DFT results

LiMoO₂(AsO₄) [Pna2₁]
functional: r2SCAN
ΔE_f: -1.86 eV atom⁻¹

rocksalt magnesium monoxide
functional: r2SCAN
B_0: 167 GPa
measured: bulk modulus = 160 GPa (periclase, isothermal)

YMoN3 [C2/c], As on Mo's site
functional: the study of a defect (r2SCAN, against HSE06's band edges)
defect formation energy E_f (E_F at midgap, most favorable chemical potentials): 2.48 eV
ΔH_f of the defect at E_F = E_VBM + E_g/2 on its energetically preferred site, in its most favorable growth limit: 2.48 eV

CdZn₄Se₄S [Imm2]
functional: r2SCAN
crystal density: 5.17 g/cc
E_compound − E_competing phases: 13 meV/atom
cohesive energy (E_coh): 2.85 eV atom⁻¹